DFT results

GdMgNi3Pt in R3m, No. 160 was studied in r²SCAN+rVV10, where its magnetic moment equals 1.1 μB per atom.

Within r²SCAN+rVV10, Zr2BI2 in P-3m1, No. 164 is found to have a volume of 24 Å³ per atom.

ZrV2N2 in P2_12_12, No. 18 (no spin) was studied in GGA-PBE, where its volume equals 11 Å³ per atom.

LuZnSi in P-6m2, No. 187 was studied in r²SCAN, where its bulk modulus equals 97 GPa.

Zr3RuIr2Sn3 in I-4m2, No. 119 was studied in r²SCAN, where its volume equals 21 Å³ per atom.

Within r²SCAN+rVV10, Co2FeSe4 in C2/m, No. 12 is found to have a largest atomic moment of 3.03 μB, a magnetisation of 0.00 T, a size of the spin polarisation at Fermi level of 0.0 % and a lead of parallel spins over the best other order of -43 meV per magnetic atom.

Within GGA-PBE, Ag2VO2(PO4) in C2/m, No. 12 is found to have a density of 5.02 g/cm³, an energy above competing phases of 9 meV/atom and a cohesive energy of 4.88 eV/atom.

Within r²SCAN, Li6CCl2 in Immm, No. 71 is found to have a shear modulus of 19 GPa and a Young's modulus of 47 GPa.

Li2Ni3Si in P6_3/mmc, No. 194 was studied in r²SCAN, where its volume equals 12 Å³ per atom.

LiZnNiF6 in Cmmm, No. 65 was studied in r²SCAN+U, where its formation energy equals -2.4 eV per atom.

Within HSE, CaY2Br6 in C2/m, No. 12 is found to have a computed band gap of 1.1 eV.

CaNiF5 in Immm, No. 71 was studied in r²SCAN+U, where its magnetic moment equals 0.0 μB per atom.

Sr2SbBr in R-3m was studied in r²SCAN+rVV10, where its formation energy equals -1.7 eV per atom.

Within r²SCAN+U fit to orders, mean field, KVF3 in P6_3/mmc, No. 194 (transition: Néel) is found to have a mean-field Néel temperature by the fit to orders of 502 K.

AgNiCrF6 in F-43m, No. 216 was studied in GGA-PBE, where its formation energy equals -1.9 eV per atom.

Within GGA-PBE, HfTaGe in P4/nmm is found to have a formation energy of -0.5 eV per atom.